A metal with a share of the trapped electrons at interstitial H (charge -1; with two electrons trapped on metals) in low-density a-InGaZnO₄ (ρ = 4.75 g/cm³) was studied in LAK on r2SCAN geometries (remark: such values missed their lab check, which had only other elements; a learned potential made the glass; some sites may ionize in a larger cell; some sites include a lasting rearrangement of the glass; most sites are probably less stable than at charge +1), where its size of the quadrupole coupling C_Q of ¹¹⁵In (mean over 32 sites where that is In) equals 315 MHz, its size of the quadrupole coupling C_Q of ¹¹⁵In (lowest of 32 sites where that is In) equals 154 MHz, its size of the quadrupole coupling C_Q of ¹¹⁵In (highest of 32 sites where that is In) equals 487 MHz, its scatter (1σ) of the size of the quadrupole coupling C_Q of ¹¹⁵In (over 32 sites where that is In) equals 82 MHz, its size of the quadrupole coupling C_Q of ¹¹⁵In (mean over the 6 sites where it's bonded to 2 O) equals 361 MHz and its size of the quadrupole coupling C_Q of ¹¹⁵In (mean over the 17 sites where it's bonded to 3 O) equals 323 MHz.

MoO2Cl2 adsorbed on a full inhibitor layer of pyrrole (bound by pyrrole + OH* → C4H4N* + H2O; 2.7 per nm²) on non-crystalline Al₂O₃ with 7.2 surface OH groups per square nanometer (1.11 nm² cell) was studied in r2SCAN+rVV10 (remark: not checked against measurements; one patch of a glass that a learned potential made; the slab has a lower form), where its molecular adsorption energy (negative if bound) equals -1.06 eV.

the ligand redistribution TiI₄(g) + SiH₂Cl₂(g) → TiHI₃(g) + SiHCl₂I(g) was studied in transition-state theory with Eckart tunneling on r2SCAN-D4//ωB97X-D3(BJ) (remark: not checked against measurements), where its log10 of the rate constant in cm³ molecule⁻¹ s⁻¹ (100 °C, high-pressure limit) equals -30.3, its log10 of the rate constant in cm³ molecule⁻¹ s⁻¹ (200 °C, high-pressure limit) equals -27.0, its log10 of the rate constant in cm³ molecule⁻¹ s⁻¹ (300 °C, high-pressure limit) equals -24.8 and its log10 of the rate constant in cm³ molecule⁻¹ s⁻¹ (400 °C, high-pressure limit) equals -23.3.

The Zn_Al–V_N complex in wurtzite aluminum nitride (P6₃mc, No. 186) (in its lowest form at each charge) was studied in DD-r2SCAN (remark: not checked against measurements), where its transition level above valence band (+1/0) equals 1.97 eV, its pressure coefficient of the transition level's height above the valence band (+1/0) equals -28 meV/GPa and its pressure coefficient of the transition level's depth below the conduction band (+1/0) equals 72 meV/GPa.

Within HSE06, the point defect Si_P in cubic aluminum phosphide (remark: not checked against measurements) is found to have a highest stable charge of 1 e and a lowest stable charge of -1 e.

a vacuum-separated ZrO₂ (101) slab containing 5 cation planes and constructed from the tetragonal structure (space group P42/nmc) (indexed on a 3.6 × 3.6 × 5.2 Å cell, with 5 H2O taken up on each face per 45 Å² cell) was studied in r2SCAN+rVV10 (remark: not checked against measurements; some molecules are loosely bound and turn easily; sensitive to the arrangement of H; the k-mesh can miss a band edge), where its ionisation energy (face with the higher vacuum level) equals 6.63 eV, its ionisation energy (face with the lower vacuum level) equals 5.43 eV, its electron affinity (face with the higher vacuum level) equals 1.88 eV, its electron affinity (face with the lower vacuum level) equals 0.67 eV and its theoretical band gap (counting any surface states) equals 4.8 eV.

Within BEEF-vdW on rescaled rev-vdW-DF2 geometries, W in place of one Si atom 5.6 Å below the Si-terminated ZrSi2(021) surface (axes c < a < b, W relaxes off the site) (remark: the same calculation in rev-vdW-DF2 missed its lab check on pure metals) is found to have a substitution energy (W taken from solid W, Si returned to solid Si) of 2.47 eV.

Within LDA, Mg/Mo co-doped rocksalt AlN with 25% Mg and 8.33% Mo on the cation sites (stress-free, one quasi-random Al32Mg12Mo4N48 cell) (remark: the same calculation in r2SCAN+rVV10 missed its lab check) is found to have an energy relative to the wurtzite phase of -15.0 meV per formula unit.